compound & system & functional & remark & V share of the CB edge [%] & CBM exchange splitting ΔE$_{ex}$ (minority − majority) [eV] \\
\hline
HfS$_2$ (P-3m1) with 4.17% of the Hf sites occupied by V (6.2×10²⁰ cm⁻³) & bulk layered material, ordered neutral dopants, lattice constants fixed at pristine r2SCAN+rVV10 values, SOC neglected & r2SCAN on r2SCAN+rVV10 geometries & not checked against measurements & 10 & -0.090 \\